Computed values

When Al (Fm-3m) (in tension along [111], other stresses relaxed) is calculated with r2SCAN, the interatomic distance for the most elongated Al–Al neighbor pair under 12.5% tensile strain is 3.040 Å and the interatomic distance for the most elongated Al–Al neighbor pair under 15% tensile strain is 3.087 Å.